{"compound": "Li8GeO6", "space_group": "P63cm", "system": "+1% uniaxial strain along [1-100], other dimensions held", "method": "PBEsol", "calculated smallest direct gap [eV]": 3.607}
{"compound": "Zn6SSe3Te2", "space_group": "P3m1", "method": "PW91", "calculated smallest direct gap [eV]": 0.331}